Computed values

AuAl$_2$ in Fm-3m, N at a vacancy trap on the Au sublattice, N next to 4 Al
functional: RPBE on rescaled r2SCAN geometries
remark: not checked against measurements
binding energy of interstitial N to the vacancy (positive if they attract, without zero-point energy): 2.03 eV
binding energy of interstitial N to the vacancy (positive if they attract, with zero-point energy from r2SCAN): 2.04 eV

OsAl in Pm-3m, N at a vacancy trap on the Os sublattice, N next to 2 Al and 3 Os
functional: r2SCAN+rVV10 on rescaled r2SCAN geometries
remark: not checked against measurements
binding energy of interstitial N to the vacancy (positive if they attract, without zero-point energy): 0.65 eV
binding energy of interstitial N to the vacancy (positive if they attract, with zero-point energy from r2SCAN): 0.65 eV

TiAl$_3$ in I4/mmm, N at a vacancy trap on the Ti sublattice, N next to 4 Al and 1 Ti
functional: PBEsol on rescaled r2SCAN geometries
remark: not checked against measurements
binding energy of interstitial N to the vacancy (positive if they attract, without zero-point energy): 0.00 eV
binding energy of interstitial N to the vacancy (positive if they attract, with zero-point energy from r2SCAN): 0.01 eV

Co in Fm-3m, vacancy-trapped nitrogen, ferromagnetic, N next to 5 Co
functional: r2SCAN on rescaled RPBE geometries
remark: not checked against measurements; this functional tends to overestimate metals' moments
binding energy of interstitial N to the vacancy (positive if they attract, without zero-point energy): 0.62 eV
binding energy of interstitial N to the vacancy (positive if they attract, with zero-point energy from RPBE): 0.62 eV

W in Im-3m, N trapped at a vacancy, N next to 5 W
functional: r2SCAN+rVV10 on rescaled r2SCAN geometries
remark: not checked against measurements
binding energy of interstitial N to the vacancy (positive if they attract, without zero-point energy): 2.69 eV
binding energy of interstitial N to the vacancy (positive if they attract, with zero-point energy from r2SCAN): 2.70 eV

Ni$_3$Si in Pm-3m, N at a vacancy trap on the Si sublattice, N next to 1 Si and 4 Ni
functional: RPBE on rescaled r2SCAN geometries
remark: not checked against measurements
binding energy of interstitial N to the vacancy (positive if they attract, without zero-point energy): 1.04 eV
binding energy of interstitial N to the vacancy (positive if they attract, with zero-point energy from r2SCAN): 1.07 eV

Al$_3$Sc in Pm-3m, N at a vacancy trap on the Al sublattice, N next to 3 Al and 2 Sc
functional: r2SCAN+rVV10 on rescaled r2SCAN geometries
remark: not checked against measurements
binding energy of interstitial N to the vacancy (positive if they attract, without zero-point energy): 0.69 eV
binding energy of interstitial N to the vacancy (positive if they attract, with zero-point energy from r2SCAN): 0.67 eV

Ir in Fm-3m, vacancy-trapped nitrogen, N next to 3 Ir
functional: r2SCAN+rVV10 on rescaled r2SCAN geometries
remark: not checked against measurements
binding energy of interstitial N to the vacancy (positive if they attract, without zero-point energy): 0.92 eV
binding energy of interstitial N to the vacancy (positive if they attract, with zero-point energy from r2SCAN): 0.97 eV

Hf in P6$_3$/mmc, vacancy-trapped nitrogen, N next to 5 Hf
functional: r2SCAN+rVV10 on rescaled r2SCAN geometries
remark: not checked against measurements; a site further from the vacancy may bind it more
binding energy of interstitial N to the vacancy (positive if they attract, without zero-point energy): -0.52 eV
binding energy of interstitial N to the vacancy (positive if they attract, with zero-point energy from r2SCAN): -0.51 eV

Ni in Fm-3m, vacancy-trapped nitrogen, ferromagnetic, N next to 5 Ni
functional: RPBE
remark: not checked against measurements
binding energy of interstitial N to the vacancy (positive if they attract, without zero-point energy): 0.39 eV
binding energy of interstitial N to the vacancy (positive if they attract, with zero-point energy): 0.39 eV